Computed values

formula, symmetry, theory, result
triclinic Sr₂MgZn₂Sn₂(PO₄)₄, P1, r2SCAN, electron density of states mass 1.8 m_e; effective density of conduction states at 300 K 6.1e+19 per cm³; distance to the next conduction band 1.38 eV; hole mass 2.1 m_e; hole density of states mass 5.8 m_e; effective density of valence states at 300 K 3.5e+20 per cm³
Fe(NH3)2PO4, Pnma, r²SCAN+U, energy above hull 0.0 meV/atom; density 2.49 g/cm³